Calculated properties

Within r2SCAN, Al2GaInP4 (Cm, #8) is found to have a static k value of 10.7.
As measured, unstrained Sc2Si2O7 (thortveitite, C2/m) has a refractive index of 1.756 (single crystal, at 589 nm, least principal value). Within PBEsol, thortveitite (scandium pyrosilicate) (C2/m, #12) (+2.4% biaxial strain in the (001) plane, other dimensions held) is found to have a wavenumber of the lowest-lying optical phonon at the Brillouin zone centre (negative if imaginary) of 139.0 cm⁻¹, an average high-frequency dielectric constant of 3.614 and a static refractive index n(0) averaged over directions of 1.901.
CrRh4 (I4/m) (+1% uniaxial strain along [100], other dimensions held) was studied in PBEsol, where its wavenumber of the lowest-lying optical phonon at the Brillouin zone centre (negative if imaginary) equals 160.8 cm⁻¹.
KSbF6 (Fm-3m) was studied in PET-MAD-S 1.6 (machine-learned potential), where its heat of formation equals -2.75 eV/atom.